According to LAK on r2SCAN geometries, an O atom (neighbours In at 2.07 Å (which has 5 O), In at 2.13 Å (6 O), In at 2.18 Å (6 O); 2.93 Å from the defect) at an O vacancy (charge +1; the missing O was bonded to 3 In and 1 Ga; nearest metals Ga at 1.8 Å, In at 2.3 Å, In at 2.5 Å, In at 2.7 Å and Ga at 3.3 Å) in amorphous InGaZnO4 with a low mass density of 5.53 g cm⁻³ (remark: a learned potential made the glass; this form is never the stable one in HSE06) has an integrated s spin density within the atom's PAW sphere of 0.008 electrons and a p-electron spin moment of the atom within its PAW sphere of 0.057 electrons.

According to LAK on r2SCAN geometries, a Ga atom (neighbours O at 1.88, 1.89, 1.94, 1.95 and 1.99 Å; nearest metal Ga at 2.90 Å; 2.34 Å from the defect) at interstitial H (charge 0; as H on metal; nearest metals Ga at 1.8 Å, Ga at 2.3 Å, Ga at 2.7 Å, Ga at 3.0 Å and Ga at 3.0 Å) in amorphous Ga2O3 (a-Ga2O3) (remark: a learned potential made the glass; this form is never the stable one in HSE06) has an integrated s spin density within the atom's PAW sphere of -0.002 electrons, a p-electron spin moment of the atom within its PAW sphere of -0.001 electrons and a d spin density integrated over the atom's PAW sphere of 0.004 electrons.

At the HSE06 on r2SCAN geometries level, a Ga atom (neighbours O at 1.82, 1.84, 1.85 and 1.89 Å; nearest metal Ga at 3.10 Å; 4.08 Å from the defect) at interstitial H (charge 0; as H on metal; nearest metals Zn at 1.7 Å, Zn at 1.9 Å, Ga at 3.1 Å, Zn at 3.4 Å and Ga at 3.6 Å) in amorphous Ga-Zn oxide (Ga:Zn = 1:1) (remark: a learned potential made the glass; the structure isn't a minimum in HSE06; this form is never the stable one in HSE06) shows an integrated s spin density within the atom's PAW sphere of -0.001 electrons, a p-electron spin moment of the atom within its PAW sphere of 0.000 electrons and a d spin density integrated over the atom's PAW sphere of 0.001 electrons.

At the HSE06 on r2SCAN geometries level, a Zn atom (neighbours O at 1.94, 1.95, 1.98 and 2.01 Å; nearest metal Ga at 3.15 Å; 2.33 Å from the defect) at interstitial H (charge 0; as H on metal; nearest metals Zn at 1.8 Å, Zn at 2.3 Å, Ga at 2.5 Å, Ga at 2.9 Å and Ga at 3.1 Å) in amorphous Ga-Zn mixed oxide with a molar Ga-to-Zn ratio of 5:1 (remark: a learned potential made the glass; this form is never the stable one in HSE06) shows an integrated s spin density within the atom's PAW sphere of -0.002 electrons, a p-electron spin moment of the atom within its PAW sphere of -0.002 electrons and a d spin density integrated over the atom's PAW sphere of 0.007 electrons.

At the r2SCAN level, an H atom (neighbours Ga at 1.58 Å (which has 2 O); nearest O at 2.60 and 2.69 Å) at an O vacancy holding one H (charge 0; as H on metal; the missing O was bonded to 3 Ga; nearest metals Ga at 1.8 Å, Ga at 2.1 Å, Ga at 2.3 Å, Ga at 3.2 Å and Ga at 3.3 Å) in amorphous In-Ga mixed oxide with a molar In-to-Ga ratio of 1:5 (remark: a learned potential made the glass; it may ionize in a larger cell; this form is never the stable one in HSE06) shows an integrated s spin density within the atom's PAW sphere of 0.021 electrons.

At the LAK on r2SCAN geometries level, an In atom (neighbours O at 2.06, 2.09, 2.15, 2.15 and 2.20 Å; nearest metal Zn at 2.97 Å; 5.11 Å from the defect) at an O vacancy holding one H (charge 0; as H on metal; the missing O was bonded to 1 In, 2 Ga and 1 Zn; nearest metals Ga at 1.7 Å, Ga at 1.9 Å, Zn at 1.9 Å, In at 2.6 Å and Ga at 3.2 Å) in amorphous oxide with a metal composition of In:Ga:Zn = 1:3:6 (remark: a learned potential made the glass; this form is never the stable one in HSE06) shows an integrated s spin density within the atom's PAW sphere of 0.002 electrons, a p-electron spin moment of the atom within its PAW sphere of 0.002 electrons and a d spin density integrated over the atom's PAW sphere of 0.001 electrons.

At the LAK on r2SCAN geometries level, a Ga atom (neighbours O at 1.80, 1.87 and 1.92 Å; H at 1.58 Å; nearest metal Zn at 2.93 Å; 1.58 Å from the defect) at an O vacancy holding one H (charge 0; as H on metal; the missing O was bonded to 3 In and 1 Ga; nearest metals Ga at 2.2 Å, In at 2.4 Å, In at 2.5 Å, In at 2.6 Å and Zn at 3.1 Å) in amorphous oxide with a metal composition of In:Ga:Zn = 1:2:1 (remark: a learned potential made the glass; it may ionize in a larger cell; this form is never the stable one in HSE06) shows an integrated s spin density within the atom's PAW sphere of 0.004 electrons, a p-electron spin moment of the atom within its PAW sphere of 0.008 electrons and a d spin density integrated over the atom's PAW sphere of 0.001 electrons.

According to r2SCAN, a Zn atom (neighbours O at 1.87, 1.99, 2.02 and 2.03 Å; nearest metal Zn at 2.95 Å; 4.84 Å from the defect) at an O vacancy holding one H (charge 0; as H on metal; the missing O was bonded to 2 Ga and 1 Zn; nearest metals In at 1.9 Å, Zn at 2.2 Å, Ga at 2.7 Å, In at 3.0 Å and Ga at 3.1 Å) in amorphous oxide with a metal composition of In:Ga:Zn = 1:1:2 (remark: a learned potential made the glass; it may ionize in a larger cell; this form is never the stable one in HSE06) has an integrated s spin density within the atom's PAW sphere of 0.004 electrons, a p-electron spin moment of the atom within its PAW sphere of 0.003 electrons and a d spin density integrated over the atom's PAW sphere of 0.003 electrons.

According to r2SCAN, an In atom (neighbours O at 2.13, 2.14, 2.14, 2.21, 2.21 and 2.51 Å; nearest metal Zn at 3.14 Å; 4.32 Å from the defect) at interstitial H (charge 0; as H on metal; nearest metals Zn at 1.7 Å, Zn at 1.8 Å, Zn at 2.9 Å, In at 3.1 Å and Zn at 3.2 Å) in amorphous In-Zn mixed oxide with a molar In-to-Zn ratio of 1:2 (remark: a learned potential made the glass; this form is never the stable one in HSE06) has an integrated s spin density within the atom's PAW sphere of -0.001 electrons, a p-electron spin moment of the atom within its PAW sphere of -0.001 electrons and a d spin density integrated over the atom's PAW sphere of 0.001 electrons.

According to r2SCAN, an In atom (neighbours O at 2.11, 2.12, 2.14, 2.21, 2.31 and 2.40 Å; nearest metal Ga at 2.94 Å; 2.97 Å from the defect) at interstitial H (charge 0; as H on metal; nearest metals Zn at 1.9 Å, Zn at 1.9 Å, In at 2.8 Å, In at 3.0 Å and Ga at 3.2 Å) in amorphous oxide with a metal composition of In:Ga:Zn = 2:3:1 (remark: a learned potential made the glass; this form is never the stable one in HSE06) has an integrated s spin density within the atom's PAW sphere of -0.001 electrons, a p-electron spin moment of the atom within its PAW sphere of -0.002 electrons and a d spin density integrated over the atom's PAW sphere of 0.000 electrons.

At the LAK on r2SCAN geometries level, an In atom (neighbours O at 2.14, 2.14, 2.15, 2.18, 2.20 and 2.36 Å; nearest metal Zn at 2.99 Å; 4.17 Å from the defect) at an O vacancy holding two H (charge +1; as two H on metals; the missing O was bonded to 2 In and 1 Ga; nearest metals Ga at 1.7 Å, In at 2.1 Å, Zn at 3.1 Å, In at 3.3 Å and Zn at 3.3 Å) in amorphous oxide with a metal composition of In:Ga:Zn = 5:1:6 (remark: a learned potential made the glass; the structure isn't a minimum in HSE06; this form is never the stable one in HSE06) shows an integrated s spin density within the atom's PAW sphere of -0.001 electrons, a p-electron spin moment of the atom within its PAW sphere of 0.001 electrons and a d spin density integrated over the atom's PAW sphere of 0.001 electrons.

At the r2SCAN level, an O atom (neighbours Zn at 1.91 Å (which has 3 O), Zn at 2.01 Å (4 O), Zn at 2.05 Å (4 O), Zn at 2.08 Å (4 O); 3.82 Å from the defect) at an O vacancy holding one H (charge 0; as H on metal; the missing O was bonded to 5 Zn; nearest metals Zn at 2.0 Å, Zn at 2.2 Å, Zn at 2.2 Å, Zn at 2.4 Å and Zn at 2.4 Å) in amorphous Ga-Zn mixed oxide with a molar Ga-to-Zn ratio of 1:5 (remark: a learned potential made the glass; it may ionize in a larger cell; this form is never the stable one in HSE06) shows an integrated s spin density within the atom's PAW sphere of 0.005 electrons and a p-electron spin moment of the atom within its PAW sphere of 0.051 electrons.